Crystal, Case, Method, Ionization potential [eV]
KCl, "(110)-cut slab, ca. 11 Å thick, outermost potassium exchanged for silver", DFT (PBE), 7.03